First-principles data

When the reaction O-H* + SiH2(NHtBu)2 → O-SiH(NHtBu)2* + H2 (first ligand exchange) on SiO2(101) (α-cristobalite, 4.9 single silanols/nm²) (1.63 nm² supercell) is calculated with HSE06-D3(BJ)//r2SCAN+rVV10, the calculated gap of the thin slab with its surface states (before the step) is 7.75 eV, the highest occupied level of the slab (before the step, relative to vacuum) is -9.20 eV, the lowest unoccupied level of the slab (before the step, relative to vacuum) is -1.44 eV, the calculated gap of the thin slab with its surface states (at the transition state) is 5.62 eV, the calculated gap of the thin slab with its surface states (after the step, with any gaseous product gone) is 5.56 eV and the highest occupied level of the slab (after the step, with any gaseous product gone, relative to vacuum) is -6.57 eV. We ran HSE06-D3(BJ)//r2SCAN+rVV10 on the reaction O-H* + BCl3 → O-BCl2* + HCl (first ligand exchange) on Si(100)-(2×1), with one OH and one H on each dimer, and every OH on the same side of the row (1.18 nm² cell) (remark: its k-points omit Γ, so the gap may be too wide) and found that its calculated gap of the thin slab with its surface states (before the step) is 1.99 eV, its highest occupied level of the slab (before the step, relative to vacuum) is -5.25 eV, its lowest unoccupied level of the slab (before the step, relative to vacuum) is -3.26 eV, its calculated gap of the thin slab with its surface states (at the transition state) is 1.99 eV, its calculated gap of the thin slab with its surface states (after the step, with any gaseous product gone) is 2.00 eV and its highest occupied level of the slab (after the step, with any gaseous product gone, relative to vacuum) is -5.58 eV.